First-principles data

Zn2InAl3O8 (R-3m)
functional: r²SCAN
lattice constant a: 5.787 Å
lattice constant c: 14.83 Å
density: 5.263 g/cm³
mean distance to the nearest neighbour: 1.943 Å
shortest distance from Zn to its first shell of neighbours: 1.971 Å
longest distance from Zn to its first shell of neighbours: 2.049 Å